Calculated properties

1. TaPt2Se6 in P-3m1, V substituting for Ta, 1 in 4: HSE03 largest spin moment on one atom 2.442 μB
2. trigonal Mg3Zn8Sn in P3m1, No. 156, V_Zn^{×} center (site 2 of 4), supercell of 36 atoms: DFT-HSE06 density of states within about 0.4 eV of the Fermi level 0.260 states/eV per atom